Calculated properties

## Y6ZrO12 (R-3), (10-11) surface, ending in O over O and Y
r2SCAN results
ESS − EV (filled surface states): 0.11 eV
direction-averaged surface stress (tensile positive): -0.9 N/m

## ScCrO3(001) slab (Pnma, #62), O termination above 2 O and Sc
r2SCAN+U results
ESS − EV (filled surface states): 0.22 eV
energy of the lowest unoccupied surface state below the CBM: 0.93 eV
direction-averaged surface stress (tensile positive): 4.6 N/m

## Pd2OCl2(101) slab (I4_1/amd, #141), a half layer of Pd termination above Cl
r2SCAN results
ESS − EV (filled surface states): 0.14 eV
energy of the lowest unoccupied surface state below the CBM: 0.78 eV
direction-averaged surface stress (tensile positive): 0.2 N/m

## AlVO3(001) slab (P-1, #2), V termination above 3 O
r2SCAN+U results
ESS − EV (filled surface states): 0.14 eV
direction-averaged surface stress (tensile positive): -0.8 N/m